hexagonal ordered W0.25Mo0.75Se2 in P-6m2, hexagonal by r2SCAN + spin-orbit coupling (remark: The undoped crystal's own electrons and holes change the coefficient by 10 μV/K or more up to 10¹⁸ per cm³ at 900 K, and the second set's often at heavier doping and lower temperature too. Those values hang on the gap, and on giving electrons and holes the same relaxation time. r2SCAN usually makes a gap too narrow) -> Seebeck coefficient S of the undoped material at 600 K -139 uV/K, Seebeck coefficient S of the undoped material at 900 K -62 uV/K
cubic Co4B6O13 in I-43m, cubic, evaluated at temperature T = 300 K by r2SCAN+U -> phononic part of the thermal conductivity 38 W/(m K), phonon thermal conductivity κph in grains of size 100 nm 12 W/(m K), lattice thermal diffusivity αL 15 mm²/s, heat-capacity-weighted anharmonic phonon linewidth as a percentage of frequency 0.71
La8Cu2Au in C2/m, 197Au Mössbauer spectrum by r²SCAN -> Au quadrupole splitting 0.79 mm/s, Vzz(Au) 7.09 ×10²¹ V/m², asymmetry parameter η of the Au EFG tensor 0.54
hexagonal RhK2O3 in P63/mcm, hexagonal by r2SCAN shifted to the HSE06 gap -> no(589 nm) 2.09, nc(589 nm) 0.59
orthorhombic Al2La3Ge3 in Cmcm, orthorhombic by r²SCAN -> total magnetic moment per atom 0.00 μB/atom
triclinic C9H3BrOS2 in P-1, triclinic by r2SCAN+rVV10 shifted to the HSE06 gap -> direct absorption onset at α = 10 μm⁻¹ 2.94 eV
rhombohedral Ru2FrO8 in R-3m, rhombohedral by r²SCAN -> stiffness constant D in the magnon dispersion E = Dq² 397 meV Å², exchange constant A 0.75 pJ/m
cubic MgBiSrBaO6 in F-43m, cubic by r²SCAN -> stiffness constant D in the magnon dispersion E = Dq² 763 meV Å², exchange constant A 2.2 pJ/m
TiGeO4 in Cmmm, Cl on O's site, site 4h at 0.2 0 0.5, in the growth that favours it most by r2SCAN with HSE06 band edges (remark: further charges may be stable) -> ΔHf (EF = E_VBM + Eg/2) 1.67 eV
rhombohedral Zn8VZr3 in R3m, rhombohedral by r2SCAN + spin-orbit coupling -> MAE per unit volume -0.0026 MJ/m³, MAE -0.0031 meV per magnetic atom
Sr2Ag3ZnSn4 in P-4m2 by r²SCAN -> AU 0.91
monoclinic TiCrLi2S4 in P2/m, monoclinic by r2SCAN + spin-orbit coupling -> μ_orb of Cr (spins ∥ [0.45 0 1]) -0.016 μB, μ_orb of Ti (spins ∥ [0.45 0 1]) -0.020 μB, Cr orbital moment for magnetization along the b axis -0.016 μB, Ti orbital moment for magnetization along the b axis -0.012 μB
monoclinic Zn2AuPd8 in C2/m, monoclinic, 197Au Mössbauer spectroscopy by r²SCAN -> Au quadrupole splitting 0.29 mm/s, Vzz(Au) 2.61 ×10²¹ V/m², asymmetry parameter η of the Au EFG tensor 0.52
amorphous Sb18Te31Se51 by r²SCAN -> static dielectric constant 21.510
orthorhombic Ga2IrY in Cmcm, orthorhombic by r²SCAN -> Vzz(Ir) 11.6 ×10²¹ V/m², asymmetry parameter η of the Ir EFG tensor 0.68, absolute value of eQV_zz/h at the iridium nucleus 228 MHz, highest-frequency Ir NQR line 123 MHz
tetragonal K4Nb8SiO34P4 in P-4m2, tetragonal, Nb antisite on the Si site, in the growth limit that most favours this defect by r2SCAN with HSE06 band edges (remark: further charges may be stable; By its imaginary polar vibration the perfect crystal would distort at 0 K, and these numbers are for the undistorted form) -> defect formation energy at the valence band maximum (q = +1) -3.18 eV